{"formula": "indium gallium oxide (amorphous, 3 In per 1 Ga)", "case": "O atom (neighbours In at 2.06 Å (which has 5 O), In at 2.14 Å (5 O), In at 2.36 Å (6 O), In at 2.42 Å (6 O); 3.62 Å from the defect) at an O vacancy (charge +2; the missing O was bonded to 4 In; nearest metals In at 2.1 Å, In at 2.2 Å, In at 2.4 Å, In at 2.6 Å and In at 3.5 Å)", "xc": "r²SCAN ΔSCF", "remark": "not checked against measurements; a learned potential made the glass; the structure isn't a minimum in HSE06; without the cell's charged background, about 0.2 eV higher per unit of positive charge", "O 1s XPS binding energy shift vs. the mean over O atoms in the defect-free film [eV]": 0.20}
{"formula": "SiO₂ on InGaZnO₄ (both amorphous)", "case": "O atom (bonded to 1 Ga at 1.82 Å and 2 Zn at 2.00 to 2.05 Å; 2.6 Å from the defect's centre; 6.8 Å into the amorphous InGaZnO4 from the interface) at W on Ga's site with added H (charge +3; spin moment 1 μB; 6.8 Å into the amorphous InGaZnO4 from the interface) in a stack", "xc": "r²SCAN ΔSCF on HSE06 geometries", "remark": "atoms' shifts narrowly missed their lab check; one small model of the interface; the mean of any spin-split line; includes a wider rearrangement of the stack; an unsure alignment", "ΔBE (O 1s, same atom, with defect minus without) [eV]": 0.70}
{"formula": "indium gallium oxide (amorphous, 2 In per 1 Ga)", "case": "O atom (neighbours Ga at 1.85 Å (which has 4 O), In at 2.10 Å (5 O), In at 2.30 Å (5 O); 2.93 Å from the defect) at an O vacancy holding one H (charge -1; as H on metal; the missing O was bonded to 2 In and 2 Ga; nearest metals In at 1.9 Å, Ga at 2.1 Å, In at 2.2 Å, Ga at 2.3 Å and Ga at 3.4 Å)", "xc": "r²SCAN ΔSCF", "remark": "not checked against measurements; a learned potential made the glass; it may ionize in a larger cell; metals trap two of the electrons, and in HSE06 such forms are almost never as stable as charge +1; includes a lasting rearrangement of the glass; without the cell's charged background, about 0.2 eV higher per unit of positive charge", "O 1s XPS binding energy shift vs. the mean over O atoms in the defect-free film [eV]": -0.58}
{"formula": "m-HfO₂(010) with TiN(001) top and bottom electrodes and 7.5 additional O atoms per nm²", "case": "added O atom (bonded to 6 Ti at 2.15 to 2.48 Å; 4.4 Å into the electrode from the electrode's outer plane) at O on N's site (4.4 Å into the electrode from the electrode's outer plane) in a stack", "xc": "r²SCAN ΔSCF", "remark": "atoms' shifts narrowly missed their lab check; one small model of the interface; the shift's zero is unsure by a few tenths of an eV; includes this model's interface dipole", "O 1s BE shift (zero at the mean line of defect-free monoclinic HfO₂(010), 3–5.5 Å from the metal) [eV]": 0.20}
{"formula": "rutile GeO2", "sg": "P42/mnm", "case": "Pt on Ge's site, charge 0, atom: O with 2 Ge at 1.86 to 1.89 Å and 1 Pt at 1.98 Å, 2.0 Å from the defect", "xc": "PBEsol ΔSCF on r²SCAN geometries", "remark": "such values missed their lab check", "binding-energy shift of the O 1s photoemission peak from its position in the defect-free material [eV]": 0.05}
{"formula": "amorphous SiO2 between W(110) electrodes with 1.8 more O per nm²", "case": "added O atom (bonded to 3 W at 1.99 to 2.13 Å; 1.2 Å outside the electrode's outer plane) at interstitial O (1.2 Å outside the electrode's outer plane) in a stack", "xc": "r²SCAN ΔSCF", "remark": "atoms' shifts narrowly missed their lab check; one small model of the interface; the stack has a lower, rebuilt form; the shift's zero is unsure by a few tenths of an eV", "O 1s binding energy shift with respect to the average in defect-free amorphous SiO₂ at 3–5.5 Å from the metal [eV]": -2.19}
{"formula": "gallium zinc oxide (amorphous, 5 Ga per 1 Zn)", "case": "O atom (of a hydroxyl; neighbours Ga at 1.87 Å (which has 4 O), Ga at 2.19 Å (5 O); H at 0.972 Å; 0.97 Å from the defect) at interstitial H (charge +1; as a hydroxyl; nearest metals Ga at 2.3 Å, Ga at 2.8 Å, Ga at 2.9 Å, Zn at 2.9 Å and Ga at 3.1 Å)", "xc": "HSE06 ΔSCF on r²SCAN geometries", "remark": "a learned potential made the glass; without the cell's charged background, about 0.2 eV higher per unit of positive charge", "O 1s XPS binding energy shift vs. the mean over O atoms in the defect-free film [eV]": 1.41}
{"formula": "bare (0001)-oriented ruthenium surface", "case": "O atom (bonded to C, and to Ru of the surface; accepting an H bond from O) of intact adsorbed 2,2,6,6-tetramethyl-3,5-heptanedione (enol), coverage 0.63 per nm²", "xc": "PBEsol ΔSCF on r²SCAN+rVV10 geometries", "remark": "not checked against measurements", "core-level O 1s binding-energy shift (relative to O bonded to C in gaseous Hthd, after adding the adsorbate-free surface's work function) [eV]": -1.17}
{"formula": "amorphous In2O3", "case": "O atom (neighbours In at 2.06 Å (which has 5 O), In at 2.07 Å (5 O), In at 2.07 Å (6 O); 2.51 Å from the defect) at an O vacancy (charge 0; the missing O was bonded to 4 In; nearest metals In at 1.9 Å, In at 2.0 Å, In at 2.4 Å, In at 2.5 Å and In at 3.6 Å)", "xc": "LAK ΔSCF on r²SCAN geometries", "remark": "not checked against measurements; a learned potential made the glass; it may ionize in a larger cell", "O 1s XPS binding energy shift vs. the mean over O atoms in the defect-free film [eV]": -0.10}
{"formula": "amorphous phase of In-Ga-Zn-O with 2:1:3 cation stoichiometry", "case": "O atom (of a hydroxyl; neighbours In at 2.16 Å (which has 6 O), Zn at 2.21 Å (5 O), In at 2.27 Å (6 O); H at 0.993 Å; 0.99 Å from the defect) at interstitial H (charge -1; as a hydroxyl; nearest metals Zn at 2.4 Å, Ga at 2.4 Å, In at 2.6 Å, In at 2.8 Å and Zn at 3.0 Å)", "xc": "HSE06 ΔSCF on r²SCAN geometries", "remark": "a learned potential made the glass; metals trap two of the electrons, and in HSE06 such forms are almost never as stable as charge +1; without the cell's charged background, about 0.2 eV higher per unit of positive charge", "O 1s XPS binding energy shift vs. the mean over O atoms in the defect-free film [eV]": 1.01}
{"formula": "rhombohedral LaAlO₃", "sg": "R3̄c", "case": "Ni_Al defect, charge +1, atom: O with 1 Ni at 1.88 Å, 1 Al at 1.98 Å and 4 La at 2.50 to 2.90 Å, 1.9 Å from the defect", "xc": "r²SCAN ΔSCF", "remark": "such values missed their lab check; less sure, as charge may have moved towards the hole", "binding-energy shift of the O 1s photoemission peak from its position in the defect-free material [eV]": 0.18, "final-state relaxation contribution to the O 1s BE shift from the perfect-lattice value [eV]": -0.70}
{"formula": "indium zinc oxide (amorphous, 2 In per 1 Zn)", "case": "O atom (neighbours In at 2.08 Å (which has 5 O), In at 2.09 Å (5 O), In at 2.13 Å (5 O); 2.63 Å from the defect) at an O vacancy holding one H (charge +1; as H on metal; the missing O was bonded to 3 In and 1 Zn; nearest metals In at 2.1 Å, In at 2.2 Å, In at 2.5 Å, Zn at 2.7 Å and In at 3.6 Å)", "xc": "LAK ΔSCF on r²SCAN geometries", "remark": "not checked against measurements; a learned potential made the glass; includes a lasting rearrangement of the glass; without the cell's charged background, about 0.2 eV higher per unit of positive charge", "O 1s XPS binding energy shift vs. the mean over O atoms in the defect-free film [eV]": -0.06}
{"formula": "indium gallium oxide (amorphous, 1 In per 1 Ga)", "case": "O atom (of a hydroxyl; neighbours Ga at 1.87 Å (which has 4 O), Ga at 1.88 Å (4 O); H at 1.014 Å; 1.01 Å from the defect) at interstitial H (charge +1; as a hydroxyl; nearest metals Ga at 2.3 Å, Ga at 2.4 Å, Ga at 2.7 Å, Ga at 2.8 Å and In at 2.9 Å)", "xc": "HSE06 ΔSCF on r²SCAN geometries", "remark": "a learned potential made the glass; without the cell's charged background, about 0.2 eV higher per unit of positive charge", "O 1s XPS binding energy shift vs. the mean over O atoms in the defect-free film [eV]": 2.08}
{"formula": "amorphous phase of In-Ga-Zn-O with 1:2:1 cation stoichiometry", "case": "O atom (of a hydroxyl; neighbours Ga at 1.87 Å (which has 4 O), Zn at 2.02 Å (4 O); H at 0.970 Å; 0.97 Å from the defect) at interstitial H (charge +1; as a hydroxyl; nearest metals Ga at 2.5 Å, Zn at 2.5 Å, Zn at 2.6 Å, In at 2.8 Å and Ga at 3.0 Å)", "xc": "HSE06 ΔSCF on r²SCAN geometries", "remark": "a learned potential made the glass; without the cell's charged background, about 0.2 eV higher per unit of positive charge", "O 1s XPS binding energy shift vs. the mean over O atoms in the defect-free film [eV]": 1.57}
{"formula": "amorphous phase of In-Ga-Zn-O with 1:4:1 cation stoichiometry", "case": "O atom (neighbours Ga at 1.91 Å (which has 5 O), Zn at 2.12 Å (4 O), In at 2.12 Å (5 O), In at 2.37 Å (6 O); 2.41 Å from the defect) at an O vacancy (charge +2; the missing O was bonded to 2 Ga and 1 Zn; nearest metals Ga at 1.9 Å, Zn at 2.1 Å, Ga at 2.6 Å, Ga at 3.4 Å and Ga at 3.4 Å)", "xc": "r²SCAN ΔSCF", "remark": "not checked against measurements; a learned potential made the glass; includes a lasting rearrangement of the glass; without the cell's charged background, about 0.2 eV higher per unit of positive charge", "O 1s XPS binding energy shift vs. the mean over O atoms in the defect-free film [eV]": -0.11}
{"formula": "layer of (100)-oriented o-Hf₀.₅Zr₀.₅O₂ with an amorphous SiO₂ underlayer", "case": "O atom (bonded to 1 Si at 1.64 Å, 1 Hf at 2.16 Å and 1 Zr at 2.21 Å; 3.0 Å from the defect's centre; 0.1 Å into the orthorhombic Hf0.5Zr0.5O2 from the interface) at an O vacancy with added H (charge +1; 0.8 Å into the orthorhombic Hf0.5Zr0.5O2 from the interface) in a stack", "xc": "HSE06 ΔSCF", "remark": "atoms' shifts narrowly missed their lab check; one small model of the interface; the alloy is an ordered stand-in", "O 1s core-level shift from the average line within undefected orthorhombic-phase Hf₀.₅Zr₀.₅O₂ [eV]": 0.82}
{"formula": "hydroxylated hexagonal La2O3(0001), with 10.0 OH per nm²", "case": "surface O atom (bonded to 5 La; 3.3 Å below the adsorbate-free surface's top heavy atom) beside reacted HCOOH (split into CHO2 (on La) and H (on O)), coverage 0.83 per nm²", "xc": "HSE06 ΔSCF on r²SCAN+rVV10 geometries", "remark": "its lab check passed, but had no case like this; one of several forms of this termination; the surface is metastable, as it has a lower form; the substrate's O line converged slowly; other products may be lower; a little less sure, as it converged slowly", "XPS chemical shift of O 1s from the substrate component [eV]": -0.29}
{"formula": "HfO₂ on Al₂O₃ (both amorphous)", "case": "O atom (bonded to 3 Hf at 2.04 to 2.16 Å; 5.1 Å from the defect's centre; 5.8 Å into the amorphous HfO2 from the other interface) at an O vacancy (charge -2; spin moment 2 μB; 5.1 Å into the amorphous HfO2 from the interface) in a stack", "xc": "r²SCAN ΔSCF on HSE06 geometries", "remark": "atoms' shifts narrowly missed their lab check; one small model of the interface; the mean of any spin-split line; includes a wider rearrangement of the stack", "ΔBE (O 1s, same atom, with defect minus without) [eV]": -0.34}
{"formula": "indium zinc oxide (amorphous, 1 In per 5 Zn)", "case": "O atom (neighbours Zn at 2.02 Å (which has 3 O), Zn at 2.11 Å (4 O), In at 2.20 Å (5 O), In at 2.22 Å (5 O); 3.0 Å from the defect) at an O vacancy holding one H (charge +1; as H on metal; the missing O was bonded to 4 Zn; nearest metals Zn at 1.9 Å, Zn at 2.0 Å, Zn at 2.2 Å, Zn at 2.3 Å and Zn at 2.7 Å)", "xc": "LAK ΔSCF on r²SCAN geometries", "remark": "not checked against measurements; a learned potential made the glass; without the cell's charged background, about 0.2 eV higher per unit of positive charge", "O 1s XPS binding energy shift vs. the mean over O atoms in the defect-free film [eV]": 0.23}
{"formula": "In₀.₅Ga₀.₅As(110) (clean surface)", "case": "O atom (in OH; bonded to H, and to Ga of the surface; accepting an H bond from O) of reacted H2O2 (split into OH (on As) and OH (on Ga)), coverage 0.69 per nm²", "xc": "r²SCAN ΔSCF on r²SCAN+rVV10 geometries", "remark": "not checked against measurements; the alloy is an ordered stand-in; other products may be lower", "O 1s XPS chemical shift vs. O bonded to both H and O in the free H₂O₂ molecule [eV]": -5.23, "initial-state term of the O 1s core-level binding-energy shift relative to O with H and O neighbours in gaseous H₂O₂ [eV]": -2.07, "final-state effect on the O 1s CLS relative to gaseous H₂O₂ (O bonded to H and O) [eV]": -3.16}
{"formula": "molybdenite (MoS₂)", "sg": "P6₃/mmc", "case": "(Se_S + O_S) complex, 2H polytype, at the measured lattice, charge 0, atom: O with 3 Mo at 2.06 to 2.07 Å, part of the defect", "xc": "HSE06 ΔSCF on r²SCAN geometries", "remark": "such values missed their lab check", "O 1s XPS chemical shift vs. O on the S site (q = 0) [eV]": 0.01}
{"formula": "fluorinated (1̄11) facet of m-HfO₂ (θ_F = 18.3 nm⁻²)", "case": "O atom (bonded to H and C; donating an H bond to F) of intact adsorbed EtCOOH, coverage 0.76 per nm²", "xc": "HSE06 ΔSCF on r²SCAN+rVV10 geometries", "remark": "not checked against measurements; the surface is metastable, as it has a lower form; a bond of the surface opens", "core-level O 1s binding-energy shift (relative to O bonded to H and C in gaseous EtCOOH) [eV]": 0.46}
{"formula": "amorphous In-Ga-Zn oxide (In:Ga:Zn = 5:1:6)", "case": "O atom (of a hydroxyl; neighbours Zn at 2.07 Å (which has 4 O), In at 2.22 Å (6 O), In at 2.35 Å (6 O); H at 1.016 Å; 1.02 Å from the defect) at interstitial H (charge -1; as a hydroxyl; nearest metals Zn at 2.2 Å, Zn at 2.4 Å, In at 2.5 Å, Zn at 2.7 Å and In at 2.7 Å)", "xc": "LAK ΔSCF on r²SCAN geometries", "remark": "a learned potential made the glass; it may ionize in a larger cell; metals trap two of the electrons, and in HSE06 such forms are almost never as stable as charge +1; without the cell's charged background, about 0.2 eV higher per unit of positive charge", "O 1s XPS binding energy shift vs. the mean over O atoms in the defect-free film [eV]": 1.22}
{"formula": "4H-SiC", "sg": "P63mc", "case": "Ga on Si's site next to O on C's site, 4H polytype, charge +1, on the Si site with 4 C at 1.89 to 1.90 Å and the C site with 4 Si at 1.88 to 1.90 Å, atom: O with 3 Si at 1.91 Å and 1 Ga at 2.30 Å, part of the defect", "xc": "r²SCAN ΔSCF", "remark": "such values missed their lab check", "O 1s XPS chemical shift vs. O on the C site (q = +2) [eV]": -0.55, "initial-state O 1s binding-energy shift with respect to the O_C defect with charge +2 [eV]": -0.76, "final-state contribution to the O 1s core-level shift relative to O on the C site in charge state +2 [eV]": 0.21}
{"formula": "amorphous HfO2 on amorphous In2O3", "case": "O atom (bonded to 1 H at 1.01 Å and 3 In at 2.18 to 2.28 Å; bonded to the added H; 3.8 Å into the amorphous In2O3 from the interface) at an In vacancy with added 3 H (charge 0; 3.4 Å into the amorphous In2O3 from the interface) in a stack", "xc": "r²SCAN ΔSCF on HSE06 geometries", "remark": "atoms' shifts narrowly missed their lab check; one small model of the interface; includes a wider rearrangement of the stack", "ΔEB(O 1s) referenced to the average line position inside the a-In₂O₃ layer without the defect [eV]": 1.04}
{"formula": "HfO₂ on (001) silicon", "case": "O atom (bonded to 3 Hf at 2.00 to 2.17 Å; 2.4 Å from the defect's centre; 7.1 Å into the amorphous HfO2 from the other interface) at an O vacancy (charge 0; 6.6 Å into the amorphous HfO2 from the interface) in a stack", "xc": "PBEsol ΔSCF on HSE06 geometries", "remark": "atoms' shifts narrowly missed their lab check; one small model of the interface", "ΔEB(O 1s) referenced to the average line position inside the a-HfO₂ layer without the defect [eV]": -0.15, "initial-state contribution to the O 1s core-level shift relative to the mean line position inside defect-free amorphous HfO₂ [eV]": -0.11, "core-hole relaxation contribution to the O 1s chemical shift vs. the defect-free a-HfO₂ interior average [eV]": -0.04}
{"formula": "SiO2 on Si0.5Ge0.5(001) strained to Si", "case": "O atom (bonded to 2 Si at 1.62 to 1.64 Å with an angle of 138°; 2.5 Å from the defect's centre; 0.8 Å into the Si0.5Ge0.5 from the interface) at interstitial H (charge -1; 1.0 Å into the amorphous SiO2 from the interface) in a stack", "xc": "PBEsol ΔSCF on HSE06 geometries", "remark": "atoms' shifts narrowly missed their lab check; one small model of the interface; the alloy is an ordered stand-in; includes a wider rearrangement of the stack; atoms move off their sites", "ΔBE (O 1s, same atom, with defect minus without) [eV]": -0.27, "O 1s chemical shift due to initial-state effects, relative to the same atom in the defect-free system [eV]": -0.29, "final-state (screening) contribution to the O 1s binding energy shift relative to the same atom in the defect-free structure [eV]": 0.02}
{"formula": "bare zinc-blende ZnS(110)", "case": "O atom (bonded to S and Zn of the surface; O-surface S 1.51 Å, O-surface Zn 1.96 Å; one of 2 alike) of reacted O3 (split into 3 × O (on S and Zn)), coverage 0.82 per nm²", "xc": "PBEsol ΔSCF on r²SCAN+rVV10 geometries", "remark": "not checked against measurements; other products may be lower", "O 1s binding energy shift relative to O bonded to O in gas-phase O₃ [eV]": -5.14}
{"formula": "baddeleyite (ZrO₂)", "case": "(Sc_Zr + Hf_Zr) complex, charge -1, atom: O with 2 Zr at 2.13 to 2.24 Å, 1 Hf at 2.20 Å and 1 Sc at 2.21 Å, 2.2 Å from the defect", "xc": "HSE06 ΔSCF on r²SCAN geometries", "remark": "such values missed their lab check", "O 1s core-level shift relative to the same site in the perfect crystal [eV]": -0.41, "O 1s BE shift referenced to the mean over O sites in the pristine host [eV]": -0.16}
{"formula": "amorphous phase of In-Ga-Zn-O with 2:1:2 cation stoichiometry", "case": "O atom (neighbours In at 2.09 Å (which has 4 O), In at 2.12 Å (5 O), Zn at 2.17 Å (4 O), In at 2.18 Å (5 O); 2.32 Å from the defect) at an O vacancy (charge +2; the missing O was bonded to 2 In, 1 Ga and 1 Zn; nearest metals Ga at 2.1 Å, Zn at 2.4 Å, In at 2.4 Å, In at 2.7 Å and Ga at 3.0 Å)", "xc": "r²SCAN ΔSCF", "remark": "not checked against measurements; a learned potential made the glass; includes a lasting rearrangement of the glass; without the cell's charged background, about 0.2 eV higher per unit of positive charge", "O 1s XPS binding energy shift vs. the mean over O atoms in the defect-free film [eV]": 0.47}
{"formula": "HfO₂/SiO₂ (La-doped) on Si(001)", "case": "added O atom (bonded to 1 H at 0.96 Å and 1 Si at 1.63 Å with an angle of 123°; 0.9 Å into the amorphous SiO2 from the Si/SiO2 interface at the channel's lower face) at a Si dangling bond (backed by two Si and one O) with added OH (charge 0; 0.7 Å into the amorphous SiO2 from the Si/SiO2 interface at the channel's lower face) in a stack", "xc": "HSE06 ΔSCF", "remark": "atoms' shifts narrowly missed their lab check; one small model of the interface", "O 1s core-level shift relative to the mean binding energy inside the defect-free amorphous SiO₂ on the channel's upper face [eV]": -0.53}
{"formula": "amorphous HfO2 on amorphous InGaZn4O7", "case": "O atom (bonded to 1 Ga at 1.80 Å and 2 Zn at 1.91 to 2.00 Å; 0.8 Å from the defect's centre; 2.6 Å into the amorphous InGaZn4O7 from the interface) at an O vacancy (charge +2; 2.0 Å into the amorphous InGaZn4O7 from the interface) in a stack", "xc": "HSE06 ΔSCF", "remark": "atoms' shifts narrowly missed their lab check; one small model of the interface; includes a wider rearrangement of the stack; atoms move off their sites", "ΔBE (O 1s, same atom, with defect minus without) [eV]": 0.35}